First-principles data

## ZrSc5C4 (C2/m, No. 12)
r²SCAN results
net moment: 0.00 μB per atom

## NbO(AsO4) (P4/n), W on Nb's site
r2SCAN with HSE06 band edges results
remark: further charges may be stable
transition level above valence band (+1/-1): 3.71 eV
transition level below conduction band (+1/-1): 1.13 eV

## AuK4O4 (I4/m, No. 87)
r²SCAN results
field gradient Vzz (Au): 9.06 ×10²¹ V/m²
field gradient's asymmetry (Au): 0.00

## NpCsCl6 (P-1, No. 2)
r2SCAN+rVV10 results
nearest neighbours (Np–Cl): 2.52 Å
nearest neighbours (Cs–Cl): 3.65 Å

## PtNiCoTa (Pmmm, No. 47)
r2SCAN+SOC results
orbital moments (spins along c, Co): 0.063 μB
orbital moments (spins along b, Co): 0.033 μB

## Al2Ni3Mn (P-3m1, No. 164)
r2SCAN+SOC results
orbital moments (spins along c, Mn): 0.017 μB
orbital moments (spins along a, Mn): 0.015 μB

## VFeCoZn (F-43m)
r2SCAN+SOC results
magnetic anisotropy constant: -0.14 MJ/m³
magnetic anisotropy energy: -0.020 meV per magnetic atom

## NbN deposited on InP(100)
r²SCAN results
interface energy: 1.14 J/m²

## IrRhBa2Si2 (P-4m2, No. 115)
r2SCAN+rVV10 results
plasma frequency: 2.27 eV
rms Fermi velocity: 3.51 ×10⁵ m/s
resistivity times mean free path: 35.4 ×10⁻¹⁶ Ω m²
lowest plasma frequency: 1.46 eV
highest plasma frequency: 2.59 eV
resistivity times mean free path along best axis: 28.2 ×10⁻¹⁶ Ω m²

## Ca3Au2Zn2P4 (P-3m1), 197Au Mössbauer spectrum
r²SCAN results
quadrupole splitting (Au): 6.07 mm/s
field gradient Vzz (Au): 57.3 ×10²¹ V/m²
field gradient's asymmetry (Au): 0.00

## AlTiPt2 (Pmmn, No. 59)
r²SCAN results
lowest plasmon: 13.29 eV
width of hyperbolic range: 0.00 eV

## Sr4Ba3O7 (Immm, No. 71), K on the Ba site (K_Ba), site 4i at 0 0 0.15, in the growth that favours it most
r2SCAN with HSE06 band edges results
formation energy with Fermi level at valence band top (charge 0): 0.62 eV
formation energy with Fermi level at valence band top (charge -1): 1.21 eV

## Pd6Fe2Cr (Fmmm, No. 69)
r2SCAN+SOC results
magnetic anisotropy constant: 0.11 MJ/m³
magnetic anisotropy energy: 0.029 meV per magnetic atom
magnetic anisotropy field: 0.66 T
magnetic hardness parameter: 0.91

## Th2N2S (P-3m1, No. 164)
r²SCAN results
hole polaron mass: 1.5 m_e

## BiOI monolayer supported on Cu(110)
r2SCAN+rVV10 results
change of vacuum level on adding the sheet: -0.338 eV

## TcNaH2Cl8 (C2/m, No. 12)
r²SCAN results
Curie temperature: 79 K
magnon bandwidth: 92 meV
spin wave stiffness: 71 meV Å²
exchange stiffness: 0.21 pJ/m